{"formula": "ordered In0.6Al0.4N", "sg": "R-3m", "case": "neutral V_N (site 1 of 3), supercell size: 70 atoms, reference: pure elements", "xc": "DFT (r2SCAN)", "defect formation enthalpy ΔH_f [eV]": 3.13}
{"formula": "Ta7Mo", "sg": "Im-3m", "case": "neutral Ta vacancy (next to 2 Mo and 6 Ta), 32-atom cell, Ta-rich", "xc": "DFT (PBEsol)", "defect formation enthalpy ΔH_f [eV]": 3.28}
{"formula": "MgSc2Sn", "sg": "P4/mmm", "case": "neutral Sn vacancy, 32-atom cell, from the pure elements", "xc": "r2SCAN+D3(BJ)", "defect formation enthalpy ΔH_f [eV]": 4.01}
{"formula": "Sn4Ir3RhBa2", "sg": "P-4m2", "case": "neutral Rh_Sn (site 1 of 3), supercell size: 30 atoms, reference: pure elements", "xc": "DFT (PBEsol)", "defect formation enthalpy ΔH_f [eV]": 1.60}
{"formula": "AuRbCsP", "sg": "P21/m", "case": "neutral H_i, supercell size: 32 atoms, reference: pure elements", "xc": "DFT (PBEsol)", "defect formation enthalpy ΔH_f [eV]": 0.57}
{"formula": "TiGeO4", "sg": "I41md", "case": "neutral V_Ge, supercell size: 48 atoms, reference: pure elements", "xc": "DFT (PBEsol)", "defect formation enthalpy ΔH_f [eV]": 10.33}
{"formula": "HgTl2SiTe4", "sg": "I-42m", "case": "neutral V_Hg, supercell size: 32 atoms, reference: pure elements", "xc": "mBEEF", "remark": "doubtful: it includes the strain energy of another functional's geometry", "defect formation enthalpy ΔH_f [eV]": 1.78}
{"formula": "InAl3B4As8", "sg": "Cm", "case": "neutral Al-on-As antisite (site 1 of 8), 48-atom cell, from the pure elements", "xc": "PET-OMat-S (machine-learned potential)", "defect formation enthalpy ΔH_f [eV]": 2.30}
{"formula": "YRuP", "sg": "P-62m", "case": "neutral H interstitial, 27-atom cell, from the pure elements", "xc": "hybrid DFT (HSE06)", "remark": "doubtful: it includes the strain energy of another functional's geometry", "defect formation enthalpy ΔH_f [eV]": 0.26}
{"formula": "ordered Cd0.25Hg0.75Te", "sg": "I-42m", "case": "neutral V_Hg (site 1 of 2), supercell size: 32 atoms, reference: pure elements", "xc": "DFT (r2SCAN)", "remark": "doubtful", "defect formation enthalpy ΔH_f [eV]": 1.57}
{"formula": "InAgLi2Cl6", "sg": "R3", "case": "neutral In_i, supercell size: 30 atoms, reference: pure elements", "xc": "DFT (r2SCAN)", "defect formation enthalpy ΔH_f [eV]": 1.60}
{"formula": "InPd2RhSc4", "sg": "R-3m", "case": "neutral In_Pd, supercell size: 32 atoms, reference: pure elements", "xc": "DFT (PBEsol)", "defect formation enthalpy ΔH_f [eV]": 0.99}